r²SCAN gives the tetragonal Ta₃B₂ (001) surface (P4/mbm) (remark: on the TaB2 side of (001), C next to Ta, H to B and Ta) a dissociative adsorption barrier of gas-phase CH₄ (r2SCAN) of 0.30 eV, a dissociation barrier of adsorbed CH₄ (r2SCAN) of 0.63 eV, an E_TS(CH₄ dissociation, r²SCAN) of 0.30 eV and an E_FS(CH₄ dissociation, adjacent fragments, r²SCAN) of -0.70 eV.

r²SCAN predicts that the hexagonal Zn₅Ca (101̄0) surface (P6/mmm) (remark: on the CaZn side of (10−10), C next to Ca, H to Ca and Zn) has a dissociative adsorption barrier of gas-phase CH₄ (r2SCAN) of 1.037 eV and an E_TS(CH₄ dissociation, r²SCAN) of 1.04 eV.

r²SCAN gives the (110) surface of MgIrIn4 (I4/mcm) (remark: on the first side of (110), next to Ir) a dissociative adsorption barrier of gas-phase CH₄ (r2SCAN) of 1.192 eV and an E_TS(CH₄ dissociation, r²SCAN) of 1.19 eV.

r²SCAN gives the tetragonal Ga₃Fe₂Mn (103) surface (P4/mmm) (remark: on (103), next to Mn) a dissociative adsorption barrier of gas-phase CH₄ (r2SCAN) of 1.144 eV, an E_TS(CH₄ dissociation, r²SCAN) of 1.14 eV and an E_FS(CH₄ dissociation, adjacent fragments, r²SCAN) of 0.29 eV.